compound  space group  system  method  remark  ΔE_sub [eV]
α-BaZrP2O8  C2/m  S substituting for O (site 2 of 3), 1 in 32  r²SCAN  -  2.8
wurtzite InP  -  Ni at the In position, 1 of 18 replaced  GGA-PBEsol  doubtful  1.4